First-principles data

| formula | theory | remark | result |
|---|---|---|---|
| BiFeO3(11-20) with a ZnSe(110) overlayer | r²SCAN+rVV10 | - | work of separation 0.91 J/m²; interface dipole 1.06 eV |
| Mo2C(101) covered by Cr(110) | r²SCAN+rVV10 | - | work of separation 4.01 J/m²; work of adhesion (at most twice the metal's surface energy) 4.01 J/m²; contact angle 74 degrees |
| cubic C(111) with a LiRhO2(0001) overlayer | r²SCAN+rVV10 | - | work of separation 0.67 J/m²; shortest distance across 2.31 Å |
| AlPO4(10−12) covered by Rh(111) | r²SCAN+rVV10 | this method failed a lab check: a work of adhesion's change between two substrates | work of separation 0.88 J/m²; work of adhesion (at most twice the metal's surface energy) 0.88 J/m²; contact angle 132 degrees |